First-principles data

Compound; Case; Theory; Remark; Zr 3d binding energy relative to gas-phase ZrF4 (solid referenced to the Fermi level, gas to the vacuum level) [eV]
amorphous ZrO2 layer contacted on both sides by Pt(111); "Zr atom (bonded to 5 O at 2.01 to 2.46 Å and 1 Pt at 2.67 Å; 2.5 Å into the amorphous ZrO2 from the electrode's outer plane) in a stack"; PBEsol ΔSCF on r²SCAN geometries; "atoms' shifts narrowly missed their lab check; one small model of the interface; the oxide's binding energies are probably too high"; -9.76
orthorhombic Hf0.5Zr0.5O2 thin film between (111)-oriented TiN electrodes; "Zr atom (bonded to 4 O at 2.19 to 2.31 Å and 1 Ti at 2.97 Å; 2.5 Å into the orthorhombic Hf0.5Zr0.5O2 from the electrode's outer plane that the polarization points towards) in a stack"; LAK ΔSCF on r²SCAN geometries; "atoms' shifts narrowly missed their lab check; one small model of the interface; the stack's own moments are left out; a final state screened by an electron from the metal, up to 1 eV under the poorly screened one; the oxide's binding energies are probably too high"; -11.38